Simulation summary

crystal  system  functional  remark  result
Si0.5Ge0.5(100), with OH on each dimer's Si and H on its Ge, on alternate sides of the row  reaction aniline → NHPh* + H* (by N-H scission, opening one of the surface's Si-Ge bonds), cell footprint 1.22 nm², gas pressure set to 10 Pa  transition-state theory on optB88-vdW//r2SCAN+rVV10  r2SCAN+rVV10 missed its lab check on sticking probabilities; a higher saddle may lie on the way; one random arrangement of the alloy; the product can fall back, so it assumes a further step that takes 1 s  log10 of the net rate per site in s⁻¹ at 150 °C, for this reaction in the absence of competing ones -3.3; log10 of the net rate per site in s⁻¹ at 250 °C, for this reaction in the absence of competing ones -5.0; log10 of the net rate per site in s⁻¹ at 350 °C, for this reaction in the absence of competing ones -6.4; log10 of the net rate per site in s⁻¹ at 450 °C, for this reaction in the absence of competing ones -7.4
gas-phase electron-impact dissociative ionization V(O)H2 + e⁻ → VH2⁺ (rearranged) + O + 2e⁻  -  ωB97M-V//ωB97X-D3(BJ)  not checked against measurements; unsure, as CCSD(T) disagrees  0 K thermochemical threshold energy 12.80 eV
conversion of adsorbed CH2C(O)CHC(CH2)O and adsorbed oxygen into adsorbed CH2C(O)CHC(CH)O and adsorbed OH on Rh(211)  -  harmonic transition-state theory on RPBE//rev-vdW-DF2  -  log10 of the forward rate constant in site⁻¹ s⁻¹ at 200 °C and unit coverages -2.0; log10 of the forward rate constant in site⁻¹ s⁻¹ at 300 °C and unit coverages 0.6; log10 of the forward rate constant in site⁻¹ s⁻¹ at 400 °C and unit coverages 2.4; 300 °C reverse rate constant per site at unit coverages, log10(k/s⁻¹) 0.2
amorphous HfO2 surface bearing 6.7 OH groups per nm²  reaction OH* + AcOH → OAc* + H2O (AcOH = acetic acid), cell footprint 1.19 nm², gas pressure set to 10 Pa  transition-state theory on optB88-vdW//r2SCAN+rVV10  r2SCAN+rVV10 missed its lab check on sticking probabilities; one patch of a glass that a learned potential made; with estimated vibrations  log10 of the net rate per site in s⁻¹ at 150 °C, for this reaction in the absence of competing ones 4.5; log10 of the net rate per site in s⁻¹ at 250 °C, for this reaction in the absence of competing ones 4.5; log10 of the net rate per site in s⁻¹ at 350 °C, for this reaction in the absence of competing ones 4.4; log10 of the net rate per site in s⁻¹ at 450 °C, for this reaction in the absence of competing ones 4.4
gaseous SnCl(NMe2)  name: chloro(dimethylamido)tin  ωB97M-V//ωB97X-D3(BJ)  -  N 2p contribution to the hole orbital after ionisation without geometry relaxation 67 %; H 1s contribution to the hole orbital after ionisation without geometry relaxation 16 %; Sn 5p contribution to the hole orbital after ionisation without geometry relaxation 9 %; RMS radius of the orbital vacated by vertical ionization 1.6 Å
the aqueous half-reaction [Cu(C5H5N)(H2O)4]²⁺ + e⁻ ⇌ [Cu(C5H5N)(H2O)2]⁺ + 2 H2O  ligand, in any protonation state: pyridine  PBE0-D3(BJ)/SMD//B3LYP-D4 with 12 explicit outer waters  the method's mean absolute error on like measurements is 0.19 V  standard potential E° vs. SHE 0.28 V
wurtzite-type Al0.67Sc0.33N with zinc substituted on 2.08% and titanium on 2.08% of the cation sites  stress-free, Al30Sc16TiZnN48 SQS supercell, one configuration  PBEsol  the same calculation in r2SCAN+rVV10 missed its lab check  electromechanical coupling coefficient k_t² 26.0 %
isolated Ca atom on unsupported graphene with a tetravacancy centred on one C site, its three neighbours also missing  at the top of the penetration barrier  r2SCAN+rVV10  -  distance from the sheet's mid-plane 0.00 Å; Bader charge on the Ca atom 1.50 e; m_Hirshfeld(Ca) 0.00 Bohr magnetons; total magnetic moment 0 Bohr magnetons; distance of closest approach between Ca and C atoms 2.36 Å; E_def(sheet) 0.46 eV
HfF4(100) + 1 HfF4 unit  reaction Hf(hfac)2* + F* + Hhfac(g) → Hf(hfac)3* + HF(g) at the added Hf atom (originally bonded to 6 F), 1.52 nm² slab cell  r2SCAN+rVV10  not checked against measurements; a state may be metastable; crowded by its periodic images  ligand uptake energy (negative = exothermic) 0.29 eV
bare Ir(111)  surface Ir atom (bonded to 9 Ir, and to O of the adsorbate; 0.1 Å above the adsorbate-free surface's top heavy atom) beside reacted HCHO (split into CHO (on Ir) and H (on Ir)), coverage 0.98 per nm²  RPBE ΔSCF on r2SCAN+rVV10 geometries  other products may be lower  BE(Ir 4f7/2) relative to the Fermi edge with single-line experimental calibration 60.64 eV; Ir 4f7/2 core-level shift with respect to the substrate line -0.17 eV
electron-induced dipolar dissociation of gaseous SnClBr2 into Cl⁻ and SnBr2⁺  -  PBE0-D3(BJ)//ωB97X-D3(BJ)  not checked against measurements  0 K thermochemical threshold energy 7.87 eV
amorphous InGaZnO4 with 6.9 OH per nm²  B atom (in B2H5; bonded to 3 H and B, and to O of the surface) of reacted B2H6 (split into B2H5 (on O) and H (on Ga)), coverage 0.86 per nm²  PBEsol ΔSCF on r2SCAN+rVV10 geometries  not checked against measurements; one small patch, and a learned potential made the glass; the surface is metastable, as it has a lower form; other products may be lower  B 1s XPS chemical shift referenced to the B atom bonded to B and 4 H in the free B2H6 molecule -0.37 eV
aqueous [Cu(C2H2O2S)(H2O)3]  square pyramidal, doublet, ligand bound by 1 carboxyl O and 1 thiol S; ligand, in any protonation state: thioglycolate  ωB97M-V/SMD//B3LYP-D4 with 12 explicit outer waters  -  total IAO charge of the explicit outer hydration shell 0.00 e
HfO2/SiO2 gate stack on Si(110)  mean line of the regular Si atoms inside the amorphous SiO2 on the channel's upper face in a stack  r2SCAN ΔSCF on HSE06 geometries  one small model of the interface; the frozen core made Si's shifts 12% too large in test molecules; includes this model's interface dipole  Si 2p core-level shift with respect to the mean binding energy in the silicon interior 3.46 eV
amorphous Ta2O5 with 4.7 OH per nm²  reaction O-H* + MoO2Cl2 → O-MoO2Cl* + HCl at a full inhibitor layer of bis(dimethylamino)dimethylsilane (bound by SiMe2(NMe2)2 + H* → SiC4H12N* + C2H7N; 3.1 per nm²), 1.27 nm² cell, gas at 10 Pa  transition-state theory on optB88-vdW//r2SCAN+rVV10  not checked against measurements; an unconfirmed saddle; one patch of a glass that a learned potential made; the separated products may be too high; the slab has a lower form; with estimated vibrations  log10 of the net rate per site in s⁻¹ at 250 °C, for this reaction in the absence of competing ones -6.0; log10 of the net rate per site in s⁻¹ at 400 °C, for this reaction in the absence of competing ones -4.9; log10 of the net rate per site in s⁻¹ at 550 °C, for this reaction in the absence of competing ones -4.1
V_O in a-In-Ga-Zn-O (In:Ga:Zn = 1:3:2)  168-atom model no. 4  HSE06 + transition-state theory with r2SCAN prefactors  a learned potential made the glass; not checked against measurements; corrected for the glass's own relaxation  activation energy of diffusion for the defect in the +2 charge state, 100–400 °C 1.51 eV; log10 of the Arrhenius prefactor of the diffusivity in cm²/s for charge +2 between 100 and 400 °C -1.0